First-principles data

r²SCAN predicts that vacancy-assisted diffusion of substitutional Mg on Be sites in wurtzite BeO [P6$_{3}$mc, No. 186] (path: the lowest for long-range travel within one plane, charge -2) (remark: a rival form or path lies close; not checked against measurements) has a migration volume (positive if pressure raises the barrier) of 0.2 Å3, a strain derivative of the migration barrier for biaxial strain in the (001) plane (tensile positive) of 31 meV/%, a (∂E$_{m}$/∂ε)_min over orientations, uniaxial stress along [100], tension positive of -20 meV/% and a largest (most positive) strain coefficient of the migration energy among orientations, under uniaxial tension along [100] of 75 meV/%.